According to PET-OMat-S (machine-learned potential), Rb₂PBr₅ (I4mm) has an elastic tensor component C44 of 5.16 GPa, a Poisson's ratio νH in the Hill approximation of 0.273, a longitudinal sound velocity vl (polycrystalline) of 2.174 km s⁻¹, a vt (polycrystal) of 1.215 km s⁻¹ and a θD^el of 119.6 K. According to HSE, Ga₃Al₂P₂Bi₃ (R3m) has an electronic DOS in a window of about ±0.2 eV centered on the Fermi energy of 0.024 states/eV per atom.